DFT results

[DFT-r2SCAN] (0001)-oriented intermetallic HoAu3Al7 surface in R-3c, top layer a half layer of Ho, then 3 Al: surface energy = 1.6 J/m²
[DFT-r2SCAN] barium bismuth oxide BaBi2O6 in Fddd, (1 1 1) surface plane, top layer O, then Ba: surface energy = 0.7 J/m²